With LDA, we obtain for SnPbGePAs in P1, no. 1 a lowest optical phonon at the zone centre (negative if imaginary) of 56.48 cm⁻¹.